DFT results

formula; system; theory; work function [eV]
L10-ordered GaMn; (100) surface plane; r2SCAN meta-GGA; 3.99